DFT results

* gas-phase reaction ZrBr(OMe)3 → Zr(OMe)3 + Br: a collision-limit estimate on PBE0-D3(BJ) (remark: not checked against measurements) log10(k∞,max/s⁻¹) at 200 °C -30.0, log10(k∞,max/s⁻¹) at 300 °C -21.6, log10(k∞,max/s⁻¹) at 400 °C -15.7
* SiHCl₃ on an otherwise clean Co(0001) surface, coverage 1.19 per nm², intact: rev-vdW-DF2 (remark: the same calculation in r2SCAN+rVV10 missed its lab check; at best metastable, as a reacted form is lower in r2SCAN+rVV10) adsorption energy, defined as E(adsorbate/surface) − E(surface) − E(free adsorbate) -0.41 eV
* a-In–Ga–Zn–O with cation ratio In:Ga:Zn = 3:2:1, O atom (bonded to 1 In and 2 Ga at 1.90 to 2.21 Å), defect-free, quenched sample 2: LAK on r2SCAN geometries (remark: such values missed their lab check; a learned potential made the glass) electric quadrupole coupling constant C_Q of the O-17 nucleus 5.80 MHz
* gaseous CF2⁺, doublet, cation of: difluorocarbene: ωB97X-D3(BJ) zero-point vibrational energy (ZPVE) 0.231 eV
* clean TiN(100) surface, reaction [C2HN3]H* + RuO4 → [C2HN3]ORuO2(OH)* at a full inhibitor layer of 1,2,4-triazole (bound by triazole → C2H2N3* + ½ H2; 5.6 per nm²), 1.78 nm² cell, gas at 10 Pa: transition-state theory on optB88-vdW//r2SCAN+rVV10 (remark: not checked against measurements; with estimated vibrations) log10 of the first-order rate constant for reaction of the adsorbed species, in s⁻¹, at 250 °C -3.4
* HfO₂ (amorphous) contacted on both sides by TiN(001), O atom (bonded to 1 Al at 1.86 Å and 2 Hf at 2.02 to 2.14 Å; bonded to the added Al; 2.1 Å into the amorphous HfO2 from the electrode's outer plane) at Al on Ti's site (0.3 Å outside the electrode's outer plane) in a stack: r2SCAN meta-GGA (remark: one small model of the interface; the stack has a lower, rebuilt form) Bader partial charge q of oxygen (ground state) -1.47 e, electron accumulation on the atom upon its core ionization, counted over bands within approx. 1 eV of the Fermi level 0.00
* Ta(NH)I(ads) → TaNI(ads) + H(ads) on ε-TaN(101̄1) (N termination): harmonic transition-state theory on rev-vdW-DF2 (remark: this method missed its lab check on barriers) log10(k1/s⁻¹), forward step, T = 200 °C 6.0, log10(k1/s⁻¹), forward step, T = 300 °C 7.3, log10(k1/s⁻¹), forward step, T = 400 °C 8.1, log10 of the reverse rate constant in s⁻¹ at 300 °C, per site at unit coverages 0.6
* Bi_5 cluster adsorbed on W(110), lowest form found, unreacted with the surface: RPBE (remark: the same calculation in r2SCAN+rVV10 missed its lab check) Eb/n relative to isolated adatoms (positive = attractive) -0.10 eV, Eb/n relative to isolated gas-phase atoms (positive = bound) 3.68 eV, E_frag (3 + 2 atoms, fragments adsorbed) -0.05 eV
* amorphous Hf2Si2O5N2, reaction Hf-O + H2O → Hf-OH + H-O of one molecule with one Hf-O bond, at one 2.11 Å bond picked as typical, with the attacked Hf bonded to 4 O and 2 N, and the leaving O to 1 Si and 2 Hf at angles of 97° and 100° to the bond, with the molecule beside it, before it reacts: r2SCAN+rVV10 (remark: a learned potential made the glass; other bonds change too) Hf–O distance (attacked atom to leaving atom) 2.12 Å, distance between the attacked Hf and the O of the molecule 3.45 Å, O(molecule)–H(transferred) distance 0.98 Å, distance d(O–H) between the leaving and transferred atoms 3.52 Å
* a 3-atom Sn cluster on bare Si(100), with buckled dimers (p(2×2)), lowest form found, unreacted with the surface: DFT (PBEsol) (remark: the same calculation in r2SCAN+rVV10 missed its lab check; may include a change of the surface itself) Eb/n relative to isolated adatoms (positive = attractive) 0.32 eV, adatom detachment energy (one atom, final state an isolated adatom) 0.53 eV
* amorphous In-Zn mixed oxide with a molar In-to-Zn ratio of 2:1, O atom (bonded to 2 In and 2 Zn; to 3 In and 2 Zn without the defect; 3.24 Å from the defect) at an O vacancy holding one H (charge +1; as H on metal; the missing O was bonded to 3 In; nearest metals In at 1.8 Å, In at 2.1 Å, In at 3.5 Å, In at 3.6 Å and In at 3.6 Å): LAK on r2SCAN geometries (remark: such values missed their lab check; a learned potential made the glass; includes a lasting rearrangement of the glass) electric quadrupole coupling constant C_Q of the O-17 nucleus -2.53 MHz
* otherwise H-covered Si0.75Ge0.25(001)-2×1, reaction SiHCl3(g) → SiHCl2* + Cl* (dissociative adsorption) at the two atoms of one dimer (bare Si and bare Si), 2.41 nm² cell: transition-state theory on RPBE//r2SCAN+rVV10 (remark: r2SCAN+rVV10 missed its lab check on barriers; one random arrangement of the alloy) log10 of the gas-surface reaction rate in s⁻¹ per free site at a reactant gas pressure of 1 Torr and 400 °C -2.7, log10 of the gas-surface reaction rate in s⁻¹ per free site at a reactant gas pressure of 1 Torr and 600 °C -1.8, log10 of the gas-surface reaction rate in s⁻¹ per free site at a reactant gas pressure of 1 Torr and 800 °C -1.1, log10 of the gas-surface reaction rate in s⁻¹ per free site at a reactant gas pressure of 1 Torr and 1000 °C -0.6